Calculated properties

Si(100)-(2×1):Cl with one Cl on each dimer atom, etch step Cl2(g) → Cl (held as an anion, near the surface but with no covalent bond to it) + Cl (on a further Si and a further Si), with the surface's Si-Si parted (the first reaction of Cl2 near the Si-Si back bond of (*Si)SiCl3; once the site has reacted with 2 Cl2), surface unit cell of 1.18 nm²; rev-vdW-DF2//r2SCAN+rVV10 (remark: r2SCAN+rVV10 missed its lab check on barriers; a higher saddle may lie on the way; another bond may react more easily; includes the strain of a crowded layer); ΔE‡ relative to the adsorbed state: 0.80 eV; ΔE_TS (relative to the separated reactants): 0.63 eV; reverse barrier: 0.23 eV; max_(i<j) (E_j − E_i) along the reaction path: 0.80 eV
amorphous SiO2 with 4.1 F/nm², ligand transfer F* + SiCl4 → Cl* + SiFCl3, which hands Cl to a top Si atom (originally bonded to 3 O and 1 F), surface unit cell of 1.45 nm²; r2SCAN+rVV10 (remark: this method missed its lab check on barriers; one patch of a glass that a learned potential made); ΔE‡ relative to the adsorbed state: 2.13 eV; ΔE_TS (relative to the separated reactants): 1.60 eV; activation energy of the reverse reaction, measured from the adsorbed products: 1.74 eV; overall barrier including desorption (largest rise from any state to a later one): 2.13 eV